r²SCAN with the gap of HSE06, with independent particles run on In(SeO3)(OH) (P-1) finished: optical constant k of the film at 633 nm = 0.00, film RI at 633 nm = 1.82
r²SCAN+rVV10 with the gap of HSE06, with independent particles run on PbReO4Cl (Pmn21) finished: optical constant k of the film at 633 nm = 0.00, film RI at 633 nm = 2.24